| crystal | symmetry | case | theory | remark | result |
|---|---|---|---|---|---|
| SnGe7C2 | I-4m2 | neutral V_Ge (site 2 of 4), periodic cell with 50 atoms | hybrid DFT (HSE06) | - | near-Fermi-level density of states (DOS, window half-width ≈ 0.4 eV) 0.198 states/eV per atom |
| Al5Ru6P | Immm | neutral Al_Ru (next to 6 Al, 2 P and 6 Ru), periodic cell with 24 atoms | DFT (PBEsol) | - | near-Fermi-level density of states (DOS, window half-width ≈ 0.4 eV) 0.296 states/eV per atom |
| LuB2C(100) surface | Pbam | t_film = 13.3 Å | hybrid DFT (HSE06) | doubtful: it includes the strain energy of another functional's geometry | E_surf 2.8 J m⁻² |
| Ga4Zn3AuY2 | P-4m2 | neutral V_Ga (site 3 of 3), 30-atom simulation cell, with respect to the elemental phases | DFT (PBEsol) | - | formation enthalpy 1.1 eV |
| Al3AuRu2(110) surface | P4/mmm | t_film = 6.5 Å | DFT (r2SCAN) | - | mean nearest-neighbour distance 2.559 Å; geometric slab thickness excluding atomic radii 4.582 Å; minimum interatomic distance 2.491 Å |
| GaAuZr6 | Pm-3 | Al_Ga, 1 out of 4 | MACE-MPA-0 (machine-learned potential) | - | substitution energy 0.2 eV |
| Zn2HgS2Se(11-20) surface | R3m | t_film = 7.9 Å | HISS | - | VBM depth below vacuum 6.5 eV |
| GeS2 | P42/nmc | - | TPSS | - | median photon energy of the optical transitions 5.970 eV |
| thortveitite-type Sc2Ge2O7 | C2/m | P substituting for O (site 2 of 3), 1 in 21 | DFT (r2SCAN) | - | total spin magnetic moment of the cell 1 μB; highest spin moment of any atom 0.391 μB |
| ZnUBa2O6 | Fm-3m | - | MVS | - | computed widest DOS gap near the Fermi level EF 1.770 eV; computed highest occupied to lowest unoccupied eigenvalue gap 1.770 eV |
| GaGe2Sb | I-42d | - | DFT (r2SCAN) | - | near-Fermi-level density of states (DOS, window half-width ≈ 0.4 eV) 0.044 states/eV per atom |
| LaScTiIr2 | I-4m2 | - | PBEsol+DMFT | - | maximum PM-phase persistent d-shell moment 0.172 μB; maximum short-time (τ = 0) d-shell moment 1.576 μB; quasiparticle mass renormalization 1.069 |
| NbRh3 | Pm-3m | Si substituting for Rh, 8.33% Si | vdW-DF-cx | - | near-Fermi-level density of states (DOS, window half-width ≈ 0.4 eV) 0.473 states/eV per atom |
| Ir2La3 | R-3 | Hf_La (14-fold site), 1 out of 18 | HSE12s | - | near-Fermi-level density of states (DOS, window half-width ≈ 0.4 eV) 0.670 states/eV per atom |
| RuGdO4(001) surface | P21/c | t_film = 10.8 Å | DFT (r2SCAN) | not the ground state; doubtful | electron affinity (EA) 4.6 eV |
| FeCuMnGe3 | Imma | - | DFT (r2SCAN) | - | net magnetic moment μ 0.7 Bohr magnetons per atom |